{"compound": "FeS2I", "space_group": "C2/m", "system": "+4.5% biaxial strain in the (001) plane", "method": "r²SCAN", "density of states within about 0.4 eV of the Fermi level [states/eV per atom]": 0.431, "spin polarisation near the Fermi level [%]": 16.60, "largest spin moment on one atom [μB]": 1.265}
{"compound": "RbHgBr3", "space_group": "Pm-3m", "system": "on the lattice of CsHgBr3", "method": "optB88-vdW", "density of states within about 0.2 eV of the Fermi level [states/eV per atom]": 0.169}
{"compound": "Lu2Co3NiSi4", "space_group": "Ibam", "system": "Ibam order with 50% unlike pairs", "method": "PET-OMat-S (machine-learned potential)", "energy of formation [eV per atom]": -0.81}
{"compound": "Nb2S2Se4Ti", "space_group": "P3m1, No. 156", "method": "r2SCAN+D3(BJ)", "computed band gap [eV]": 0.00}
{"compound": "AlBNP", "space_group": "C2/m, No. 12", "system": "at p = 10 GPa", "method": "HSE", "computed smallest direct gap [eV]": 2.322, "hole mass (harmonic mean over directions) [m_e]": 0.542}
{"compound": "Ag2ErLaSi2", "space_group": "P-3m1, No. 164", "method": "GGA-PBEsol", "computed band gap [eV]": 0.00}
{"compound": "AuCaO2", "space_group": "Cmmm, No. 65", "system": "using the SrAuO2 cell parameters", "method": "GGA-PBEsol", "bulk modulus [GPa]": 62}
{"compound": "ordered In0.25Al0.75P0.25As0.75", "space_group": "Pmm2, No. 25", "method": "HSE", "volume [Å³ per atom]": 23.5}
{"compound": "Sb4W5", "space_group": "I4/m, No. 87", "method": "GGA-PBEsol", "energy of formation [eV per atom]": 0.32}
{"compound": "ordered CdS0.25Se0.5Te0.25", "space_group": "Amm2, No. 38", "method": "r²SCAN", "volume [Å³ per atom]": 29.5}
{"compound": "As4Ca2In2Sr", "space_group": "P1, No. 1", "system": "ordered variant in P1", "method": "DFT-LDA", "computed band gap [eV]": 0.15}
{"compound": "Ni2PtSi4Ti", "space_group": "Pm, No. 6", "system": "-3% axial strain along [001] at fixed cross-section", "method": "LAK", "density of states within about 0.2 eV of the Fermi level [states/eV per atom]": 0.489}
{"compound": "ordered Ga0.8Al0.2Sb", "space_group": "Cm, No. 8", "system": "uniaxially strained by -0.75% along [0001]", "method": "r²SCAN", "longest distance from Ga to its first shell of neighbours [Å]": 2.660, "mean transverse strain [%]": 0.140}
{"compound": "HfTi2Pt", "space_group": "Ama2", "method": "MACE-MPA-0 (machine-learned potential)", "energy of formation [eV per atom]": -0.58}
{"compound": "Ge2Y", "space_group": "I4_1/amd, No. 141", "system": "-2% equibiaxial strain in (001)", "method": "r²SCAN", "density of states within about 0.2 eV of the Fermi level [states/eV per atom]": 0.340, "energy relative to the unstrained cell [meV/atom]": 8.937, "mean in-plane stress, positive in tension [GPa]": -3.409}
{"compound": "ordered Cs0.5K0.5CuC2", "space_group": "P4/mmm, No. 123", "system": "+1.5% equibiaxial strain in (001), other strain components zero", "method": "PET-OMat-S (machine-learned potential)", "energy relative to the unstrained cell [meV/atom]": 1.532, "mean in-plane stress, positive in tension [GPa]": 0.620}
{"compound": "Al4BaPbSe4Te4", "space_group": "C222, No. 21", "method": "r²SCAN", "onset of strong absorption (10 per μm) [eV]": 2.838, "reflectance at 589 nm [%]": 24.83, "refractive index at 589 nm": 2.986, "extinction coefficient at 589 nm": 0.000, "refractive index at 193 nm": 1.825, "extinction coefficient at 193 nm": 2.049}
{"compound": "Nb2Ru3Ti2W", "space_group": "P4mm, No. 99", "system": "ordering with P4mm symmetry, 33% of pairs unlike", "method": "MS-PBEl", "density of states within about 0.4 eV of the Fermi level [states/eV per atom]": 0.557}
{"compound": "Sn2Si2CGe3", "space_group": "Cmm2", "method": "GGA-PBEsol", "density of states within about 0.2 eV of the Fermi level [states/eV per atom]": 0.203}
{"compound": "Ag2HgS2SnTe2", "space_group": "C2, No. 5", "method": "GGA-PBEsol", "remark": "doubtful: the gap is so narrow that the bands may be crossed or inverted", "computed band gap [eV]": 0.04}
{"compound": "GaB2NSb2", "space_group": "P3m1", "method": "LDA+SOC", "computed band gap [eV]": 0.00}
{"compound": "CrTe2", "space_group": "C2/m, No. 12", "system": "120° spin spiral", "method": "GGA-PBEsol", "mean distance to the nearest neighbour [Å]": 2.656}
{"compound": "CdGeO4Zn2", "space_group": "P2/m, No. 10", "system": "using the CdSnZn2O4 cell parameters", "method": "GGA-PBEsol", "onset of strong absorption (10 per μm) [eV]": 2.213, "reflectance at 589 nm [%]": 27.72, "refractive index at 589 nm": 3.171, "extinction coefficient at 589 nm": 0.390, "refractive index at 193 nm": 1.909, "extinction coefficient at 193 nm": 1.237}
{"compound": "Ag2AsCl6K", "space_group": "R3, No. 146", "system": "using the KAg2SbCl6 cell parameters", "method": "HSE", "computed band gap [eV]": 4.01}